DFT results

amorphous InGaZnO4 of low density (4.75 g/cm³), O atom (neighbours Zn at 1.94 Å (which has 4 O), Ga at 1.95 Å (4 O), In at 2.13 Å (5 O), In at 2.44 Å (5 O); 2.93 Å from the defect) at an O vacancy (charge +1; the missing O was bonded to 1 In and 3 Zn; nearest metals In at 2.1 Å, Zn at 2.1 Å, Zn at 2.4 Å, Zn at 3.0 Å and Zn at 3.1 Å) by r2SCAN (remark: a learned potential made the glass; it may ionize in a larger cell; this form is never the stable one in HSE06) -> s-channel spin population in the atom's projector augmented-wave sphere 0.008 electrons, atomic p spin population (PAW sphere) 0.028 electrons